Computed values

Calculations on NbO<sub>4</sub>Ti (I-4m2) with DFT-PBEsol yield a net magnetic moment μ of 0.09 Bohr magnetons per atom.

Calculations on WReS3Te (P3m1, no. 156) with PBE+D3(BJ) yield a net magnetic moment μ of 0.03 Bohr magnetons per atom.

With DFT-r2SCAN, we obtain for beta-dimagnesium diphosphate (C2/m) a formation enthalpy of -2.83 eV atom⁻¹.

Calculations on WMoSe3Te (P3m1) with DFT-PBEsol yield a calculated direct gap E<sub>g</sub>,dir of 0.903 eV.

Calculations on ScGe2SbTe5 (P3m1) (+2.4% biaxial strain in the (0001) plane) with GW (G0W0@PBE) yield a calculated band gap of 0.52 eV.

Calculations on Bi<sub>3</sub>Sb (Pm) with PET-OMat-S (machine-learned potential) yield a volume per atom of 35.6 Å³ per atom.

Calculations on GeSi (P-6m2) (+0.8% [11-20] uniaxial strain) with revPBE (remark: doubtful: the gap is so narrow that the bands may be crossed or inverted) yield a calculated band gap of 0.14 eV. In the lab, Si0.5Ge0.5 (alloy, amorphous) shows an optical gap of 1.43 eV (film, hydrogenated a-Si,Ge:H, about 50 at.% Ge, magnetron sputtered, Tauc plot).

Calculations on C<sub>8</sub>Nb<sub>7</sub>Ta (Fmm2) (same cell size and shape as TaNb<sub>7</sub>N<sub>8</sub>) with revTPSS yield an electronic density of states near the Fermi level (within about 0.4 eV) of 0.711 states/eV per atom.

With DFT-PBE, we obtain for FeNiPdPt (Pmmm) a calculated band gap of 0.00 eV.

With DFT-PBE, we obtain for Cr<sub>5</sub>N<sub>6</sub>Ta (C2/m) a formation enthalpy of -0.62 eV atom⁻¹.

Calculations on C<sub>2</sub>PtRb<sub>2</sub> (P-3m1) (same cell size and shape as K<sub>2</sub>PtC<sub>2</sub>) with DFT-PBEsol (remark: doubtful) yield a static dielectric constant ε<sub>0</sub> of 11.9.

With DFT-PBE, we obtain for AlAu<sub>3</sub>GeLa (P2/m) a formation enthalpy of -0.56 eV atom⁻¹.